DFT results

When Ba2GdNbO6 (space group I4/m) is calculated with DFT (r2SCAN), the crystal density is 6.71 g/cc.
When Tl5PS4Br2 (space group Amm2) is calculated with r2SCAN+rVV10, the principal EFG component Vzz at the P site is -0.56 ×10²¹ V/m², the ηQ(P) is 0.41, the principal EFG component Vzz at the Br site is -6.75 ×10²¹ V/m², the ηQ(Br) is 0.09, the magnitude of the Br quadrupole coupling constant is 50.4 MHz and the Br NQR frequency ν_NQR (highest line) is 25.2 MHz.
We ran DFT (r2SCAN) on TaVW6 (space group P4/mmm) and found that its avg. Im ε_inter for λ from 800 to 2500 nm is 31.
When MnNi6Pt12 (space group R-3) is calculated with r2SCAN+SOC, the MCA constant is 0.22 MJ/m³, the MAE is 0.051 meV per magnetic atom and the net spin magnetization is 0.59 T.
When Ti6Fe5Ir (space group Immm) is calculated with DFT (r2SCAN), the Ir atomic magnetic moment μ(Ir) is 0.11 μB.
When HfFePt2 (space group I4/mmm) is calculated with DFT (r2SCAN), the mean Bader basin volume V_Bader of Hf is 11.9 Å3, the mean Bader basin volume V_Bader of Fe is 11.7 Å3 and the mean Bader basin volume V_Bader of Pt is 19.4 Å3.
We ran DFT (r2SCAN) on Ag8ZnAl2 (space group C2/m) and found that its mean Bader basin volume V_Bader of Ag is 18.2 Å3, its mean Bader basin volume V_Bader of Zn is 13.9 Å3 and its mean Bader basin volume V_Bader of Al is 11.2 Å3.
When Li5H4F (space group R-3m) is calculated with DFT (r2SCAN), the conduction-band effective mass parallel to the ab plane is 0.45 m0 and the electron mass parallel to the c-axis is 0.63 m0.